{"formula": "Hf₆TiN₈", "sg": "P6₃mc", "xc": "r2SCAN meta-GGA", "mass density [g cm⁻³]": 11.29, "energy above the convex hull of competing phases [meV per atom]": 154, "cohesive energy [eV/atom]": 7.16, "DOS(EF) [per eV per atom]": 0.18}